Computed values

Q: What does PBEsol give for Hf2Nb3 [Fmmm] (-0.75% biaxial strain in the (100) plane)?
A: The atomic volume is 19.0 Å3/atom.

Task: estimate the PBE+D3(BJ) result for ordered In0.5Ga0.5As0.5Sb0.5 [P3m1] (+1.6% (10-10) biaxial strain, out-of-plane dimension fixed).
Answer: density of states N(E) averaged over approximately EF ± 0.2 eV 0.097 states/eV per atom